First-principles data

B diffusion in the Σ9 symmetric tilt grain boundary of fcc Ir with (221) boundary plane and [1-10] tilt axis / PBEsol (remark: the same calculation in r2SCAN missed its lab check) / sum of migration energy along [1-10] and any defect formation energy: 0.36 eV / sum of migration energy along [11-4] and any defect formation energy: 3.57 eV / activation energy in the easiest direction minus the bulk value: -2.14 eV / activation enthalpy of s·δ·Dgb relative to volume diffusion, lowest-energy direction: -4.04 eV
Co diffusion along the (11-21)[1-100] symmetric tilt grain boundary in hcp Ru / r2SCAN (remark: this method missed its lab check) / sum of migration energy along [1-100] and any defect formation energy: 3.20 eV / sum of migration energy along [11-2-6] and any defect formation energy: 3.20 eV / activation energy in the easiest direction minus the bulk value: -1.60 eV / activation enthalpy of s·δ·Dgb relative to volume diffusion, lowest-energy direction: -1.99 eV
F diffusion in the Σ9 symmetric tilt grain boundary of fcc Rh with (114) boundary plane and [1-10] tilt axis / PBEsol (remark: the same calculation in r2SCAN missed its lab check) / sum of migration energy along [1-10] and any defect formation energy: 1.12 eV / sum of migration energy along [22-1] and any defect formation energy: 2.45 eV / activation energy in the easiest direction minus the bulk value: -1.34 eV / activation enthalpy of s·δ·Dgb relative to volume diffusion, lowest-energy direction: -2.22 eV